Calculated properties

r2SCAN+rVV10 shifted to the HSE06 gap run on (ClO2)NbF6 in Pmmn finished: refractive index at 589 nm (along a) = 1.72, refractive index at 589 nm (along b) = 1.79, refractive index at 589 nm (along c) = 1.62
DFT-r2SCAN run on Y3PtZn3Ge2 in No. 189 finished: bulk modulus = 92 GPa
DFT-r2SCAN run on Ba2Cu2SbO6 in No. 12 finished: nearest neighbours (Cu–O) = 1.89 Å, nearest neighbours (Sb–O) = 1.99 Å, nearest neighbours (Ba–O) = 2.71 Å
r2SCAN+rVV10 run on KNa2IrCl6 in No. 146 finished: mean Bader charge (K) = 0.85 e, mean Bader charge (Na) = 0.88 e, mean Bader charge (Ir) = 1.07 e, mean Bader charge (Cl) = -0.61 e
DFT-r2SCAN run on Hf3Co8Au in No. 156 finished: volume = 13.4 Å³/atom
r2SCAN+rVV10 run on Fr3KCl4 in No. 65 finished: formation energy = -2.21 eV/atom
DFT-r2SCAN run on Y5Mg in No. 12 finished: volume = 31.5 Å³/atom
r2SCAN+U run on Li3CrO4 in No. 7 finished: electrons per atom (filled shells, Cr 3d) = 3.9, band centre from the valence band top (filled shells, Cr 3d) = -5.00 eV, electrons per atom (filled shells, O 2p) = 5.0, band centre from the valence band top (filled shells, O 2p) = -3.97 eV
DFT-HSE06 run on Tl(H2S)(SH) in No. 2 finished: theoretical least direct gap = 3.02 eV, theoretical band gap with spin-orbit coupling = 2.81 eV, theoretical least direct gap with spin-orbit coupling = 2.88 eV
DFT-r2SCAN run on CrB2O6 in No. 72 finished: theoretical band gap = 1.66 eV
r2SCAN+U run on Rb2MnU3O12 in No. 166 finished: formation energy = -2.80 eV/atom
DFT-r2SCAN run on BaZnAm2S5 in No. 140 finished: sizes of spin moments (with spin-orbit coupling, Am) = 5.67 μB, sizes of spin moments (with spin-orbit coupling, S) = 0.08 μB, net spin moment (with spin-orbit coupling) = 11.68 μB per formula unit
DFT-r2SCAN run on Ba5AgSi2 in I4/mcm finished: magnetic moment = 0.06 μB/atom
r2SCAN+rVV10 run on K2Np2TiS6 in No. 12 finished: sizes of spin moments (with spin-orbit coupling, Np) = 3.21 μB, sizes of spin moments (with spin-orbit coupling, Ti) = 0.67 μB, net spin moment (with spin-orbit coupling) = 7.73 μB per formula unit
DFT-r2SCAN run on MnSi2 in I4/mmm finished: elastic constant (C11) = 262 GPa, elastic constant (C12) = 133 GPa, elastic constant (C13) = 86.5 GPa, elastic constant (C33) = 466 GPa, elastic constant (C44) = 187 GPa, elastic constant (C66) = 156 GPa
DFT-r2SCAN run on Ba5Y in No. 123 finished: mean Bader basin volume (Ba) = 58.7 Å³, mean Bader basin volume (Y) = 64.2 Å³